Formula; Symmetry; Case; Functional; Work function [eV]; observed
intermetallic Li4SrPt; Pmma, no. 51; (100) surface plane; r2SCAN; 2.84; -
intermetallic Sc4OsPt3; P4/mmm, no. 123; (214) surface plane; r2SCAN; 3.50; -
YAgSb2 (yttrium silver antimonide); P4/nmm, no. 129; (111) surface plane; r2SCAN; 4.26; -
BaRh6B4 (barium rhodium boride); P6/mmm, no. 191; (11-20) surface plane; r2SCAN; 3.61; -
MgNiIn4; I4/mcm; (102) surface, no spin; r2SCAN+rVV10; 4.13; -
Y2S (yttrium sulfide); P4/nmm, no. 129; (111) surface plane; r2SCAN; 2.75; -
intermetallic NaHgIn; P-6m2, no. 187; (11-22) surface plane; r2SCAN; 3.35; -
HoHfB4 (holmium hafnium boride); P6/mmm, no. 191; (10-13) surface plane; r2SCAN; 3.18; -
intermetallic Hf5Sn3; P63/mcm, no. 193; (0001) surface plane; r2SCAN+rVV10; 3.48; -
Sc2TeI2; R-3m; (0001) surface; r2SCAN+D4; 3.64; -
intermetallic Li2HgTl; P4/mmm, no. 123; (111) surface plane; r2SCAN+rVV10; 3.54; -
intermetallic CoRu3; P63/mmc, no. 194; (10-11) surface plane; r2SCAN; 4.71; -
Ba2CaGe2N2; P21/m, no. 11; (20-1) surface plane; r2SCAN; 2.56; -
bcc Fe; Im-3m, no. 229; (100) surface plane; r2SCAN+rVV10; 3.82; work function = 4.6 eV (single crystal, (100) face, recommended from several methods)
Ru3Si7 (ruthenium silicide); Im-3m, no. 229; (321) surface plane; PBEsol; 4.64; -
intermetallic YPtGa5; P4/mmm, no. 123; (112) surface plane; r2SCAN; 4.32; -